r2SCAN+rVV10 predicts that the reaction Si-CH3 + H2O → Si-OH + CH4 of one molecule with one Si-CH3 bond in organosilicate glass (SiCOH) with two methyl groups to three Si (modelled as Si27C18O45H54) (at one 1.83 Å bond picked for a low transition state, with the attacked Si bonded to 3 O and 1 C, and the leaving C to 3 H and 1 Si at angles of 110°, 111° and 113° to the bond, at the transition state) (remark: the glass is a bond-switching model) has a net Bader charge of the silicon atom under attack of 3.20 e, a Bader charge on the leaving C atom of -0.67 e, an AIM charge on the oxygen atom from the reactant molecule of -1.38 e and a Bader charge on the transferred H atom of 0.48 e. r2SCAN+rVV10 gives the reaction Si-C + CH3OH → Si-OCH3 + H-C of one molecule with one Si-C bond in hydrogenated amorphous SiCN with 39 atomic percent hydrogen (simulated as Si36N22C28H54) (at one 1.89 Å bond picked for a low product, with the attacked Si bonded to 1 H, 1 N and 2 C, and the leaving C to 1 H and 3 Si at angles of 90°, 110° and 146° to the bond, with the molecule beside it, before it reacts) (remark: the glass is a bond-switching model) a net Bader charge of the silicon atom under attack of 2.84 e, a Bader charge on the leaving C atom of -2.11 e, an AIM charge on the oxygen atom from the reactant molecule of -1.18 e and a Bader charge on the transferred H atom of 0.60 e.